DFT results

4H-silicon carbide [P63mc], manganese substituting for silicon, 4H, q = -1, S = 2, Si(k) site, approx. Cs point group / HSE06 / summed spin population Σρ(C) -0.07 electrons / summed spin population Σρ(Mn) 3.85 electrons / summed spin population Σρ(Si) 0.21 electrons